First-principles data

We ran DFT-r2SCAN on a Li7 Mg6(112̄0) slab in R3̄m and found that its r2SCAN energy change on adsorption of H₂ without dissociation is -0.07 eV.
When Bi1 Ni2 O6 Pb1 in R3 is calculated with DFT-r2SCAN, the highest magnetic moment on any atom is 1.61 Bohr magnetons, the μ0M is 0.08 T, the magnitude of the spin polarization at the Fermi level is 61 % and the magnetic energy difference ΔE = E_other − EFM (lowest-energy other order) is -98 meV per magnetic atom.
When Ge2 Se1 Te1 in R3m is calculated with r2SCAN+rVV10, the ρ is 5.83 g/cc, the energy relative to competing phases is 53 meV atom⁻¹ and the energy of cohesion is 3.42 eV/atom.
We ran r2SCAN+rVV10 on Na₂Ni(C₃H₂O₃N₃)₄·6H₂O in P1̄ (remark: the magnetic order is undecided) and found that its highest magnetic moment on any atom is 1.63 Bohr magnetons, its μ0M is 0.04 T and its magnetic energy difference ΔE = E_other − EFM (lowest-energy other order) is 0.0 meV per magnetic atom.
When Ni5Al6 in Immm is calculated with DFT-r2SCAN, the net magnetic moment μ is 0.00 Bohr magnetons per atom.
We ran r2SCAN+rVV10 on a Ge4 Sc5(0 0 1) slab in Pnma (remark: perhaps lowered by a distortion) and found that its E_surf is 1.53 J/m2.
We ran DFT-r2SCAN on a Sn4 Y5(1 0 0) slab in Cmce and found that its E_vac − EF is 4.64 eV.
When Ti replacing Ca in wollastonite-1A (calcium metasilicate) is calculated with the study of a defect in HSE06 (with r2SCAN's lattice and size correction), the EC − ED (HSE06) is 2.12 eV and the min(ET − EV, EC − ET) for the deepest defect level in HSE06 is 2.23 eV.